{"compound": "InGaZnO4 (amorphous, quench rate = 270 K/ps)", "system": "O atom (bonded to 1 In and 3 Zn at 1.93 to 2.16 Å), defect-free, quenched sample 1", "method": "LAK on r2SCAN geometries", "remark": "such values missed their lab check; a learned potential made the glass", "¹⁷O quadrupolar coupling constant C_Q [MHz]": -0.98}
{"compound": "Al7GaN8", "space_group": "Cm", "system": "substitutional Bi impurity at the Ga site, an ordered alloy", "method": "G0W0 from r2SCAN + r2SCAN relaxation energies", "remark": "spin-orbit coupling matters here, and is left out; a charge may not be stable; the host's gap may be too narrow; not converged with the cell's size; not checked against measurements", "(1-/2-) defect level above the top of the valence band [eV]": 5.34}
{"compound": "H2 adsorbed on Ir(111)", "method": "RPBE//rev-vdW-DF2", "remark": "the same calculation in rev-vdW-DF2 missed its lab check", "Ead (negative = bound) [eV]": 0.02}
{"compound": "amorphous multicomponent oxide with In, Ga and Zn cations in a mole ratio of 2:3:1", "system": "O atom (bonded to 2 In and 1 Ga; 3.54 Å from the defect) at interstitial H (charge -1; as a hydroxyl; nearest metals Ga at 2.5 Å, Ga at 2.7 Å, In at 2.8 Å, In at 3.0 Å and Ga at 3.2 Å)", "method": "LAK on r2SCAN geometries", "remark": "such values missed their lab check; a learned potential made the glass; it may ionize in a larger cell; metals trap two of the electrons, and in HSE06 such forms are almost never as stable as charge +1", "¹⁷O quadrupolar coupling constant C_Q [MHz]": 5.02}
{"compound": "Al", "space_group": "Fm-3m", "system": "randomly placed P atoms on Al sites, 5.8 per 100 lattice sites, atoms at rest, averaged over directions", "method": "LDA + Kubo-Greenwood on PBEsol geometries", "remark": "not checked against measurements", "electrical resistivity in the T → 0 limit [μΩ cm]": 11.3, "ρ_res/c (c = defect concentration) [μΩ cm per % of sites]": 2.0}
{"compound": "clean Ru(0001)", "system": "reaction HfCp(NMe2)3 → C11H22HfN3* + H* (by C-H scission; HfCp(NMe2)3 = (cyclopentadienyl)tris(dimethylamido)hafnium) at a full inhibitor layer of butanethiol (bound by BuSH → C4H9S* + ½ H2; 5.7 per nm²), 1.57 nm² cell", "method": "optB88-vdW//r2SCAN+rVV10", "remark": "not checked against measurements; a surface atom is drawn up, over an unknown barrier; from a constrained structure, not a true saddle; the inhibitors move aside, over an unknown barrier", "ETS − E(separated reactants) [eV]": 5.16, "activation energy from the adsorbed state [eV]": 6.07, "ΔETS, inhibited minus uninhibited surface, each at its best site [eV]": 7.34}
{"compound": "quartz (silicon(IV) oxide)", "space_group": "P3_221", "system": "complex formed by a substitutional P impurity at the Si site and a substitutional As impurity at the Si site, charge +1, spin 1/2, about C1 symmetry, nucleus: O with 1 Si at 1.65 Å and 1 As at 1.72 Å, 1.72 Å from the atom with the most spin", "method": "DD-PBE0 on HSE06 geometries", "remark": "this charge is never the stable one", "Fermi contact hyperfine coupling a_iso of ¹⁷O [MHz]": -47.6, "anisotropic part b of the ¹⁷O hyperfine interaction (A∥ = a_iso + 2b) [MHz]": -8.88, "oxygen-17 quadrupole coupling constant (QCC) [MHz]": -8.50, "Voronoi spin population of the atom [electrons]": 0.045}
{"compound": "an adlayer of CH3O on Mo(111)", "system": "1.2 nm² cell", "method": "rev-vdW-DF2", "work function at a coverage of 0.8 per nm² [eV]": 3.98, "mean atoms-in-molecules (Bader) net charge per adsorbate at 0.8 per square nanometre [e]": -0.64, "work function at a coverage of 3.3 per nm² [eV]": 3.34, "mean atoms-in-molecules (Bader) net charge per adsorbate at 3.3 per square nanometre [e]": -0.65, "work function at a coverage of 5.8 per nm² [eV]": 2.86, "mean atoms-in-molecules (Bader) net charge per adsorbate at 5.8 per square nanometre [e]": -0.65}
{"compound": "atomic H adsorbed on bare monoclinic HfO2(001)", "system": "coverage 0.95 per nm²", "method": "HSE06-D3//r2SCAN+rVV10", "remark": "not checked against measurements; the surface is metastable, as it has a lower form", "energy of adsorption, negative when adsorption is favorable [eV]": -1.60, "adsorption energy with respect to 1/2 H2(g) [eV]": 0.66}
{"compound": "clean Cu(111) + 1.5 Br/nm²", "system": "recoil ejection of Br from the surface, kick along the outward normal to the Br atom, which has 3 Br-Cu bonds to the surface and is outermost, 0.66 nm² cell at 0 K", "method": "r2SCAN+rVV10 on r2SCAN geometries", "remark": "the same calculation in r2SCAN missed its lab check on differences between elements' cohesive energies", "energy to remove a neutral Br atom to infinity without relaxation [eV]": 3.40}
{"compound": "cyclo[CH(SiCl2)CHCHCHCH]* -> (Cp)* + SiCl2* on Co/Si-terminated CoSi(100)", "method": "r2SCAN+rVV10//rev-vdW-DF2", "remark": "the same calculation in rev-vdW-DF2 missed its lab check; the slab's lower magnetic state isn't used", "ETS − EIS, with the adsorbed reactant as initial state [eV]": 0.70}
{"compound": "elemental silicon", "system": "substitutional N impurity", "method": "HSE06", "remark": "this method missed its lab check", "maximum stable charge state [e]": 1, "q_min (lowest stable charge state) [e]": -1}
{"compound": "the reaction SiH2I2* → SiHI2* + H* on Si-terminated HfSi(210) (axes b < c < a)", "method": "rev-vdW-DF2", "remark": "not checked against measurements; an adsorbate has partly split", "reaction energy relative to isolated adsorbed species, without coadsorbate interactions [eV]": -0.44}
{"compound": "a regular C-C bond with added 2 F near the interface of SiO2 on the polar faces of 4H-SiC (model 4)", "system": "1.1 Å into the 4H-SiC from interface 1, the Si face, (0001), of 4H-SiC against SiO2", "method": "HSE06", "remark": "one site in one model; the defect moves or rebonds away from this site; not checked against measurements", "passivation reaction energy Er w.r.t. F2 molecules, with the Fermi energy at the centre of the 4H-SiC band gap (negative values exothermic) [eV]": -3.05, "passivation reaction energy (negative if exothermic) from 2 HF, releasing H2 (Fermi level at mid-gap of 4H-SiC) [eV]": 2.76}
{"compound": "free-standing ZrO2 slab (parent phase: tetragonal P42/nmc, orientation: (001), cation layers: 5)", "system": "indexed on a 3.6 × 3.6 × 5.2 Å cell, bare", "method": "r2SCAN+rVV10", "remark": "not checked against measurements", "avg. bond length of surface O (CN = 2) [Å]": 2.03, "mean Bader charge qB of μ_2-O at the surface [e]": -1.27, "avg. bond length of surface O (CN = 4) [Å]": 2.26, "mean Bader charge qB of μ_4-O at the surface [e]": -1.34}
{"compound": "SiF3⁺ → SiF2⁺ + F (gas phase)", "method": "ωB97M-V//ωB97X-D3(BJ)", "remark": "not checked against measurements", "dissociation energy at 0 K [eV]": 6.06}